Calculated properties

tetragonal BaBeNiP2 (space group I-4m2, tetragonal), wavelength: 800, thickness: 10 by DFT-PBEsol => colour coordinate b* 2, C* value in CIELAB colour space 3, solar-weighted absorptance of a planar surface 53 %, visible light transmittance of a film 10 nm thick 51 %, width of the hyperbolic energy window 0.00 eV, reflectance contrast between polarisations at 800 nm 5 points
orthorhombic CaZn (space group Cmcm, orthorhombic), wavelength: 555, thickness: 10 by DFT-PBEsol => colour coordinate b* 10, C* value in CIELAB colour space 10, solar-weighted absorptance of a planar surface 26 %, visible light transmittance of a film 10 nm thick 49 %, width of the hyperbolic energy window 0.00 eV, reflectance contrast between polarisations at 555 nm 15 points
tetragonal In3Li2 (space group P4/mmm, tetragonal), wavelength: 532, thickness: 10 by DFT-PBEsol => colour coordinate b* 1, C* value in CIELAB colour space 1, solar-weighted absorptance of a planar surface 15 %, visible light transmittance of a film 10 nm thick 20 %, width of the hyperbolic energy window 0.00 eV, reflectance contrast between polarisations at 532 nm 0 points
tetragonal HgNa2Sr2 (space group I4/mmm, tetragonal), wavelength: 633, thickness: 10 by DFT-PBEsol => colour coordinate b* 7, C* value in CIELAB colour space 8, solar-weighted absorptance of a planar surface 27 %, visible light transmittance of a film 10 nm thick 62 %, width of the hyperbolic energy window 0.00 eV, reflectance contrast between polarisations at 633 nm 3 points
tetragonal CoSiTh (space group I4_1md, tetragonal), wavelength: 633, thickness: 10 by DFT-PBEsol => colour coordinate b* 3, C* value in CIELAB colour space 3, solar-weighted absorptance of a planar surface 41 %, visible light transmittance of a film 10 nm thick 24 %, width of the hyperbolic energy window 0.00 eV, reflectance contrast between polarisations at 633 nm 9 points
trigonal Sc2Te5Zn (space group P3m1, trigonal), wavelength: 1550, thickness: 10 by DFT-PBEsol => colour coordinate b* 12, C* value in CIELAB colour space 12, solar-weighted absorptance of a planar surface 58 %, visible light transmittance of a film 10 nm thick 46 %, width of the hyperbolic energy window 0.00 eV, reflectance contrast between polarisations at 1550 nm 13 points
Li6HgBi (space group R-3m), wavelength: 555, thickness: 10 by DFT-PBEsol => colour coordinate b* -7, C* value in CIELAB colour space 15, solar-weighted absorptance of a planar surface 45 %, visible light transmittance of a film 10 nm thick 37 %, width of the hyperbolic energy window 0.00 eV, reflectance contrast between polarisations at 555 nm 10 points
CaAl4 (space group I4/mmm), wavelength: 260, thickness: 10 by DFT (r2SCAN) => colour coordinate b* -7, C* value in CIELAB colour space 7, solar-weighted absorptance of a planar surface 38 %, visible light transmittance of a film 10 nm thick 12 %, width of the hyperbolic energy window 0.16 eV, reflectance contrast between polarisations at 260 nm 5 points
Li5Mg2In2Al (space group R-3m), wavelength: 300, thickness: 10 by DFT-PBEsol => colour coordinate b* 1, C* value in CIELAB colour space 3, solar-weighted absorptance of a planar surface 26 %, visible light transmittance of a film 10 nm thick 16 %, width of the hyperbolic energy window 0.00 eV, reflectance contrast between polarisations at 300 nm 0 points
trigonal GaN2Si2 (space group P-3m1, trigonal), wavelength: 633, thickness: 10 by DFT-PBEsol => colour coordinate b* 35, C* value in CIELAB colour space 36, solar-weighted absorptance of a planar surface 40 %, visible light transmittance of a film 10 nm thick 74 %, width of the hyperbolic energy window 2.10 eV, reflectance contrast between polarisations at 633 nm 58 points
Th2Pb (space group I4/mcm), wavelength: 633, thickness: 10 by DFT (r2SCAN) => colour coordinate b* 2, C* value in CIELAB colour space 3, solar-weighted absorptance of a planar surface 39 %, visible light transmittance of a film 10 nm thick 19 %, width of the hyperbolic energy window 0.00 eV, reflectance contrast between polarisations at 633 nm 11 points
cubic AgMoO3 (space group Pm-3m, cubic), wavelength: 633, thickness: 200 by DFT-PBEsol => colour coordinate b* -9, C* value in CIELAB colour space 11, solar-weighted absorptance of a planar surface 51 %, visible light transmittance of a film 200 nm thick 2 %, width of the hyperbolic energy window 0.00 eV, reflectance contrast between polarisations at 633 nm 0 points
rhombohedral Al8CuPt3 (space group R-3m, rhombohedral), wavelength: 532, thickness: 10 by DFT (r2SCAN) => colour coordinate b* 24, C* value in CIELAB colour space 24, solar-weighted absorptance of a planar surface 21 %, visible light transmittance of a film 10 nm thick 50 %, width of the hyperbolic energy window 0.00 eV, reflectance contrast between polarisations at 532 nm 15 points
tetragonal Cd2In37Rh5 (space group P422, tetragonal), wavelength: 633, thickness: 10 by DFT (r2SCAN) => colour coordinate b* 1, C* value in CIELAB colour space 1, solar-weighted absorptance of a planar surface 25 %, visible light transmittance of a film 10 nm thick 17 %, width of the hyperbolic energy window 0.00 eV, reflectance contrast between polarisations at 633 nm 3 points
tetragonal BaSb2Te (space group P4/mmm, tetragonal), wavelength: 633, thickness: 10 by DFT-PBEsol => colour coordinate b* 7, C* value in CIELAB colour space 7, solar-weighted absorptance of a planar surface 26 %, visible light transmittance of a film 10 nm thick 30 %, width of the hyperbolic energy window 0.00 eV, reflectance contrast between polarisations at 633 nm 8 points
tetragonal TeZr3 (space group I-4, tetragonal), wavelength: 633, thickness: 10 by DFT (r2SCAN) => colour coordinate b* 4, C* value in CIELAB colour space 4, solar-weighted absorptance of a planar surface 43 %, visible light transmittance of a film 10 nm thick 22 %, width of the hyperbolic energy window 0.00 eV, reflectance contrast between polarisations at 633 nm 0 points
Y2CdH2 (space group I4/mmm), wavelength: 633, thickness: 10 by DFT (r2SCAN) => colour coordinate b* -5, C* value in CIELAB colour space 5, solar-weighted absorptance of a planar surface 53 %, T_vis (10 nm film) 33 %, width of the hyperbolic energy window 0.00 eV
Hf2Zr2CN3 (space group R-3m), wavelength: 800, thickness: 10 by DFT-PBEsol => colour coordinate b* 52, C* value in CIELAB colour space 52, solar-weighted absorptance of a planar surface 26 %, visible light transmittance of a film 10 nm thick 73 %, width of the hyperbolic energy window 0.00 eV, reflectance contrast between polarisations at 800 nm 2 points
cubic AlGaPt (space group F-43m, cubic), wavelength: 633, thickness: 10 by DFT-PBEsol => colour coordinate b* 45, C* value in CIELAB colour space 46, solar-weighted absorptance of a planar surface 22 %, visible light transmittance of a film 10 nm thick 58 %, width of the hyperbolic energy window 0.00 eV, reflectance contrast between polarisations at 633 nm 0 points